First-principles data

YThC₂ (space group R-3m, #166) by DFT (r2SCAN) -> largest atomic magnetic moment 0.34 Bohr magnetons, saturation magnetic polarisation Js 0.15 T, modulus of the electron spin polarization P(EF) 84 %, energetic preference for ferromagnetism over the lowest-lying alternative ordering 13 meV per magnetic atom
CuPSe₃ (space group P-31m, #162) by DFT (r2SCAN) (remark: the magnetic order is undecided) -> largest atomic magnetic moment 0.27 Bohr magnetons, saturation magnetic polarisation Js 0.00 T, modulus of the electron spin polarization P(EF) 0.0 %, energetic preference for ferromagnetism over the lowest-lying alternative ordering -0.6 meV per magnetic atom